Simulation summary

crystal  symmetry  method  volume per atom [Å³/atom]
Ca4Bi3SbO14  #12  SOGGA11  15
Nb4Pd9Pt3  #8  PET-OMat-S (machine-learned potential)  16